DFT results

Within r2SCAN+U, chromium borate (space group R-3c) is found to have a mean phonon frequency (Cr) of 319 cm-1, a mean phonon frequency (B) of 898 cm-1 and a mean phonon frequency (O) of 558 cm-1. Within r2SCAN+U, Mg2Mo3O8 (space group P63mc) is found to have a mean phonon frequency (Mg) of 339 cm-1, a mean phonon frequency (Mo) of 282 cm-1 and a mean phonon frequency (O) of 486 cm-1. K3AuSe2 (space group R-3c) was studied in r2SCAN+rVV10, where its mean phonon frequency (K) equals 111 cm-1, its mean phonon frequency (Au) equals 77 cm-1 and its mean phonon frequency (Se) equals 121 cm-1. Hf2RuPdSb2 (space group I-42d) was studied in r2SCAN, where its mean phonon frequency (Hf) equals 125 cm-1, its mean phonon frequency (Ru) equals 187 cm-1, its mean phonon frequency (Pd) equals 154 cm-1 and its mean phonon frequency (Sb) equals 151 cm-1. ZnAu2F8 (space group P21/c) was studied in r2SCAN, where its mean phonon frequency (Zn) equals 180 cm-1, its mean phonon frequency (Au) equals 146 cm-1 and its mean phonon frequency (F) equals 317 cm-1. BaDy2PdO5 (space group P4/mbm) was studied in r2SCAN, where its mean phonon frequency (Ba) equals 102 cm-1, its mean phonon frequency (Dy) equals 138 cm-1, its mean phonon frequency (Pd) equals 216 cm-1 and its mean phonon frequency (O) equals 386 cm-1. Within r2SCAN, iron pyrite (FeS2) is found to have a mean phonon frequency (Fe) of 286 cm-1 and a mean phonon frequency (S) of 348 cm-1. Within r2SCAN+rVV10, CoGeTe3 (space group R-3) is found to have a mean phonon frequency (Co) of 213 cm-1, a mean phonon frequency (Ge) of 186 cm-1 and a mean phonon frequency (Te) of 117 cm-1. Within r2SCAN, YScSe3 (space group Pnma) is found to have a mean phonon frequency (Y) of 123 cm-1, a mean phonon frequency (Sc) of 205 cm-1 and a mean phonon frequency (Se) of 138 cm-1. MgGaF6 (space group Fm-3m) was studied in r2SCAN, where its mean phonon frequency equals 258 cm-1, its Debye temperature of the mean phonon frequency equals 495 K, its widest phonon gap equals 122 cm-1, its zero point energy equals 48.0 meV/atom and its isochoric specific heat at 298 K equals 0.819 J/(g K). Mg3CoO4 (space group Cmmm) was studied in r2SCAN+U, where its mean phonon frequency (Mg) equals 344 cm-1, its mean phonon frequency (Co) equals 220 cm-1 and its mean phonon frequency (O) equals 435 cm-1. Ga8BiAs7 (space group F-43m) was studied in r2SCAN, where its mean phonon frequency (Ga) equals 171 cm-1, its mean phonon frequency (Bi) equals 103 cm-1 and its mean phonon frequency (As) equals 181 cm-1. Within r2SCAN+U, Sr6Mn5O15 (space group R32) is found to have a mean phonon frequency (Sr) of 130 cm-1, a mean phonon frequency (Mn) of 317 cm-1 and a mean phonon frequency (O) of 410 cm-1. Within r2SCAN, ordered LiGa0.5Al0.5Se2 (space group I-4) is found to have a mean phonon frequency (Li) of 318 cm-1, a mean phonon frequency (Ga) of 178 cm-1, a mean phonon frequency (Al) of 316 cm-1 and a mean phonon frequency (Se) of 142 cm-1. Within r2SCAN, ScHf4N5 (space group I4/m) is found to have a mean phonon frequency (Sc) of 270 cm-1, a mean phonon frequency (Hf) of 141 cm-1 and a mean phonon frequency (N) of 499 cm-1. Within r2SCAN, AgGeSiP3 (space group Cm) is found to have a mean phonon frequency (Ag) of 94 cm-1, a mean phonon frequency (Ge) of 188 cm-1, a mean phonon frequency (Si) of 337 cm-1 and a mean phonon frequency (P) of 299 cm-1. Within r2SCAN, CaTi(BO3)2 (space group R-3) is found to have a mean phonon frequency (Ca) of 198 cm-1, a mean phonon frequency (Ti) of 311 cm-1, a mean phonon frequency (B) of 887 cm-1 and a mean phonon frequency (O) of 502 cm-1. Within r2SCAN+U, α-SrCr2O4 is found to have a mean phonon frequency (Sr) of 147 cm-1, a mean phonon frequency (Cr) of 318 cm-1 and a mean phonon frequency (O) of 460 cm-1. BaMo3Te3 (space group P63/m) was studied in r2SCAN+rVV10, where its mean phonon frequency (Ba) equals 77 cm-1, its mean phonon frequency (Mo) equals 199 cm-1 and its mean phonon frequency (Te) equals 109 cm-1. BiMgIO6 (space group P312) was studied in r2SCAN, where its mean phonon frequency (Bi) equals 91 cm-1, its mean phonon frequency (Mg) equals 346 cm-1, its mean phonon frequency (I) equals 274 cm-1 and its mean phonon frequency (O) equals 438 cm-1. SnV4O12 (space group C2) was studied in r2SCAN, where its mean phonon frequency (Sn) equals 191 cm-1, its mean phonon frequency (V) equals 403 cm-1 and its mean phonon frequency (O) equals 436 cm-1. ordered MgHf0.5Zr0.5N2 (space group P2/m) was studied in r2SCAN, where its mean phonon frequency (Mg) equals 284 cm-1, its mean phonon frequency (Hf) equals 152 cm-1, its mean phonon frequency (Zr) equals 220 cm-1 and its mean phonon frequency (N) equals 496 cm-1. lithium gadolinium borate (space group P21/c) was studied in r2SCAN, where its mean phonon frequency (Li) equals 397 cm-1, its mean phonon frequency (Gd) equals 139 cm-1, its mean phonon frequency (B) equals 904 cm-1 and its mean phonon frequency (O) equals 475 cm-1. SrHgGeSe4 (space group Ama2) was studied in r2SCAN+rVV10, where its mean phonon frequency (Sr) equals 98 cm-1, its mean phonon frequency (Hg) equals 58 cm-1, its mean phonon frequency (Ge) equals 203 cm-1 and its mean phonon frequency (Se) equals 137 cm-1. Within r2SCAN, langasite-type BNGS is found to have a mean phonon frequency (Ba) of 104 cm-1, a mean phonon frequency (Ga) of 247 cm-1, a mean phonon frequency (Nb) of 244 cm-1, a mean phonon frequency (Si) of 586 cm-1 and a mean phonon frequency (O) of 456 cm-1. Within r2SCAN, DyIrSi (space group Pnma) is found to have a mean phonon frequency (Dy) of 116 cm-1, a mean phonon frequency (Ir) of 110 cm-1 and a mean phonon frequency (Si) of 306 cm-1. Within r2SCAN+U, CsNiF3 (space group R-3m) is found to have a mean phonon frequency (Cs) of 74 cm-1, a mean phonon frequency (Ni) of 227 cm-1 and a mean phonon frequency (F) of 268 cm-1. Within r2SCAN+rVV10, Sb4Se3 (space group R-3m) is found to have a mean phonon frequency (Sb) of 99 cm-1 and a mean phonon frequency (Se) of 112 cm-1. Within r2SCAN, rhombohedral chromium(III) selenide is found to have a mean phonon frequency of 177 cm-1, a Debye temperature of the mean phonon frequency of 340 K, a widest phonon gap of 0 cm-1, a zero point energy of 32.9 meV/atom and an isochoric specific heat at 298 K of 0.342 J/(g K). Within r2SCAN+U, NiPtIrO6 (space group P-31c) is found to have a mean phonon frequency of 386 cm-1, a Debye temperature of the mean phonon frequency of 741 K, a widest phonon gap of 113 cm-1, a zero point energy of 71.8 meV/atom and an isochoric specific heat at 298 K of 0.304 J/(g K). Within r2SCAN, Cu6ZrWS8 (space group F-43m) is found to have a mean phonon frequency (Cu) of 126 cm-1, a mean phonon frequency (Zr) of 228 cm-1, a mean phonon frequency (W) of 169 cm-1 and a mean phonon frequency (S) of 266 cm-1. Within r2SCAN+U, Ba4Mn3TiO12 (space group R-3m) is found to have a mean phonon frequency (Ba) of 110 cm-1, a mean phonon frequency (Mn) of 335 cm-1, a mean phonon frequency (Ti) of 277 cm-1 and a mean phonon frequency (O) of 410 cm-1.